Crystal; Case; Method; Remark; Result
amorphous In-Ga-Zn oxide (In:Ga:Zn = 3:2:1); 102 O atoms, defect-free, quenched sample 8; LAK on r²SCAN geometries; "such values missed their lab check; a learned potential made the glass"; "all-site mean magnitude of C_Q (e²qQ/h) for ¹⁷O 3.47 MHz; ⟨abs(C_Q)⟩ of ¹⁷O over the 51 sites with 3 metal–O bonds each 4.51 MHz; ⟨abs(C_Q)⟩ of ¹⁷O over the 51 sites with 4 metal–O bonds each 2.43 MHz"
amorphous In-Zn oxide (In:Zn = 1:3); 81 O atoms, defect-free, quenched sample 6; r²SCAN with semicore states; "such values missed their lab check; a learned potential made the glass"; "all-site mean magnitude of C_Q (e²qQ/h) for ¹⁷O 2.52 MHz; ⟨abs(C_Q)⟩ of ¹⁷O over the 10 sites with 3 metal–O bonds each 3.67 MHz; ⟨abs(C_Q)⟩ of ¹⁷O over the 71 sites with 4 metal–O bonds each 2.35 MHz"
amorphous In-Ga-Zn oxide (In:Ga:Zn = 3:1:1); defect-free; r²SCAN with semicore states; "such values missed their lab check; a learned potential made the glass"; "mean absolute ¹⁷O quadrupolar coupling constant C_Q averaged over 8 quenched samples 3.34 MHz; mean ¹⁷O QCC magnitude (C_Q, lowest of 8 quenched configurations) 3.06 MHz; largest site-averaged ¹⁷O C_Q magnitude among 8 quenched models 3.56 MHz; 1σ scatter of the mean quadrupole coupling constant magnitude C_Q of ¹⁷O over 8 quenched samples 0.16 MHz; mean magnitude of the ⁶⁷Zn nuclear quadrupole coupling constant C_Q, averaged over 8 quenched samples 23.0 MHz; mean size of the quadrupole coupling C_Q of ⁶⁷Zn, lowest of 8 quenched samples 19.9 MHz"